At the Boltzmann equation in r²SCAN+U level, Gd3CuO6 in P-1 (temperature: 300) (remark: without scattering by spins) shows an isotropically averaged lattice contribution to the thermal conductivity at room temperature (DFT+U, r2SCAN functional) of 3.45 W/m-K, a minimum over directions of the lattice thermal conductivity κl at room temperature from Boltzmann transport using r2SCAN with a Hubbard U correction of 3.04 W/m-K and a lattice thermal conductivity anisotropy κ_max/κ_min at room temperature (r2SCAN+U, BTE) of 1.27.